- InGaZnO4 (amorphous), O atom (bonded to 2 Ga and 2 Zn; 3.61 Å from the defect) at interstitial H (charge -1; as a hydroxyl; nearest metals Ga at 2.3 Å, Ga at 2.4 Å, Ga at 2.7 Å, Zn at 2.7 Å and Zn at 2.7 Å): DFT (r2SCAN) (remark: not checked against measurements; a learned potential made the glass; the structure isn't a minimum in HSE06; it may ionize in a larger cell; metals trap two of the electrons, and in HSE06 such forms are almost never as stable as charge +1; includes a lasting rearrangement of the glass; without the cell's charged background, about 0.2 eV higher per unit of positive charge; with the core hole its sign may differ) initial-state O 1s core-level shift (CLS) from the mean O binding energy in the defect-free film 0.44 eV, O 1s BE shift (initial state only, same atom, defective minus pristine) 0.44 eV